Computed values

Pd3ZnO6 (Cmmm) by DFT (PBEsol) → computed Eg (direct) 0.265 eV